Formula, Symmetry, System, Functional, Remark, Result
the gas-phase reaction YCl3(OMe2) → YCl3 + Me2O, -, -, PBE0-D3(BJ), not checked against measurements, BDE_298 131.6 kJ/mol; entropy of reaction at 298 K and 1 bar 139 J/(mol K)
dinickel silicide, "Pnma, orthorhombic", "random distribution of silicon vacancies, 12.0 defects per 100 lattice sites, i.e. 36% of the Si sublattice", PBEsol, the lattice partly rebuilt itself on relaxing; not fully relaxed, calculated density 7.75 g/cc; ΔV/V0 vs. the defect-free crystal with equal site count (uncertainty ≥ 0.5 percentage points) -8.7 %
Ir, Fm-3m, Ti on Ir's site at the top of the slip by 1/6[11-2] on (111), RPBE on r2SCAN geometries, not checked against measurements, "ΔE_seg (site adjacent to the fault plane, nearest position, negative = segregation favored) 0.010 eV; E_seg at the most stable site near the fault, negative for binding -0.148 eV"
adsorbed NH3 on clean anatase-TiO2(101), -, "not dissociated, surface concentration 0.86E14 cm-2", RPA+rSE@PBEsol//r2SCAN+rVV10, this method missed its lab check, binding energy to the surface (negative if bound) -1.40 eV
zinc blende gallium antimonide, -, "Cr_{Ga} defect, Δμi = 0 for all elements, relative to the elemental phases", HSE06, an unsure finite-size correction; a hybrid suits this metal reservoir poorly; not checked against measurements, "formation energy (EF = Eg/2) 1.33 eV; energetically most favorable charge state, Fermi level halfway between VBM and CBM -1 e; formation energy in the 0 charge state with the Fermi level at the valence band maximum 1.49 eV; formation energy in the -1 charge state with the Fermi level at the valence band maximum 1.77 eV; formation energy in the -2 charge state with the Fermi level at the valence band maximum 2.61 eV"
unsupported 4-cation-layer (101) slab cleaved from ferroelectric o-ZrO2 (Pca21), -, "polarization along c, per 37 Å² cell: 3 H2O on each side, 1 H⁺ removed from the positive side and added to the negative side", LDA on r2SCAN+rVV10 geometries, not checked against measurements, "surface energy γ (mean of both faces, relative to the crystal and free H2O at 0 K) -0.44 J/m²; formation energy relative to monoclinic P21/c bulk and gas-phase H2O at 0 K -216.1 meV per cation; relative energy of the parent bulk polymorph, referenced to bulk monoclinic P21/c 40.1 meV per cation; energy change per cell on H2O uptake, relative to the bare film (negative if favourable) -10.524 eV"
"SiCl2/C54-TiSi2(001), clean surface", -, "not dissociated, surface concentration 0.64E14 cm-2", rev-vdW-DF2, "the thin slab distorts; the surface is metastable, as it has a lower form; at best metastable, as a reacted form is lower in r2SCAN+rVV10", "d(Si_ads–Si_surf), shortest 2.25 Å"
"SiOCH model surface of methylated a-SiO2 (2.8 Si-CH3/nm², 1.4 OH/nm²)", -, "phenol adsorbed, supercell area of 1.45 nm²", r2SCAN+rVV10, one patch of a glass that a learned potential made; the slab may have a lower form, "change in the cell's dipole moment on adsorption (positive if its positive end points outward) -0.12 e Å; ZPE correction to the adsorption energy 0.05 eV; harmonic-limit adsorption entropy at 250 °C, 1 bar -179 J/(mol K)"
the aqueous cleavage of the Si-O bond of Si(OH)3-OSiH3 (a cluster model of SiO2) by acid hydrolysis with H3O⁺, -, "3 further explicit waters, etchant at 1 mol/L, associative path", DLPNO-CCSD(T)/CBS//B3LYP-D4 plus ωB97M-V/SMD solvation, "this method missed its lab check; probably too high, as the hydronium must stay beside the bond", "Gibbs free energy of the reactant complex relative to the separated reactants at 25 °C 29.2 kJ/mol; Gibbs energy of activation for TS1 measured from the separated reactants (Si-O formation and H transfer, 25 °C) 89.0 kJ/mol; free energy ΔG of the reaction intermediate referenced to infinitely separated reactants (adduct, 25 °C) 86.3 kJ/mol; G(TS2) − G(separated reactants) for Si–O bond breaking with H transfer at 25 °C 91.8 kJ/mol; relative free energy of the product complex (PC) at 25 °C, with the sum of the isolated reactants set to zero 51.7 kJ/mol"
"Hf(NMe2)4 adsorbed on fluorinated monoclinic HfO2(-111), with 18.3 F per nm²", -, "not dissociated, surface concentration 0.76E14 cm-2", RPA@PBEsol//r2SCAN+rVV10, "not checked against measurements; the surface is metastable, as it has a lower form; a bond of the surface opens", binding energy to the surface (negative if bound) -2.37 eV
GeO2 on (001) germanium (model 2), -, Ge atom (bonded to 1 O at 1.78 Å and 3 Ge at 2.43 to 2.44 Å; 2.4 Å from the defect's centre; 0.8 Å into the Ge from the interface) at a Ge dangling bond (backed by two O and one Ge) (charge +1; 0.2 Å into the amorphous GeO2 from the interface) in a stack, PBEsol ΔSCF on HSE06 geometries, atoms' shifts narrowly missed their lab check; one small model of the interface, "Ge 2p core-level shift relative to the same atom in the defect-free structure 0.51 eV; Ge 2p core-level shift in the initial-state approximation, with respect to the same atom in the absence of the defect 0.53 eV; contribution of final-state screening to the germanium 2p XPS shift compared with the same atom without the defect -0.02 eV"
"In-Ga-Zn oxide (amorphous, 10:1:1 metal atomic ratio)", -, "6 Zn atoms, quenched structure 4, no defects", LAK on r2SCAN geometries, such values missed their lab check; a learned potential made the glass, "avg. ⁶⁷Zn QCC magnitude (C_Q, all sites) 20.0 MHz; mean absolute value of C_Q (e²qQ/h) for ⁶⁷Zn in the 4 ZnO4 polyhedra 20.0 MHz"
bare Ru(0001), -, "C atom (in C8H10O2Ru; bonded to 3 C and Ru; one of 2 alike) of the adsorbed product of the step Ru(dmbd)(CO)3 → Ru(dmbd)(CO)2* + CO* (dmbd = 2,3-dimethylbutadiene), coverage 0.99 per nm²", r2SCAN+rVV10, the product may have lower forms, shortest C-C bond distance 1.42 Å; max. C-C bond distance 1.50 Å; bonded C–Ru distance 2.21 Å; vertical position with respect to the top non-H surface atom prior to adsorption 4.3 Å
an isolated pair of neutral Cs and Lu atoms, -, "lowest electronic state found, spin-unrestricted", scalar-relativistic r2SCAN, -, expectation value of the S² operator with the atoms 1.5 Å apart 1.01; expectation value of the S² operator with the atoms 1.6 Å apart 1.01; expectation value of the S² operator with the atoms 1.8 Å apart 2.01; expectation value of the S² operator with the atoms 2 Å apart 2.05; expectation value of the S² operator with the atoms 2.2 Å apart 2.03; expectation value of the S² operator with the atoms 2.4 Å apart 2.03
gas-phase dissociation n-Si4H10 → SiH3SiH2SiH2 + SiH3, -, parent molecule: tetrasilane, PBE0-D3(BJ)//ωB97X-D3(BJ), not checked against measurements, dissociation energy at 0 K 3.10 eV
"TiO2/SiO2 superlattice (rutile phase, (110) stacking)", -, "2 and 2 cation planes in turn, stress-free, space group Pma2, the ideal rutile cell's axes a ≤ b", LDA, "not checked against measurements; functionals disagree on whether it's polar; the cell is polar, so this may be a frozen ferroelectric's response; its symmetry isn't settled; undoped rutile TiO2 comes out much too soft", ionic polarization calculated from formal charges 1.0 μC/cm²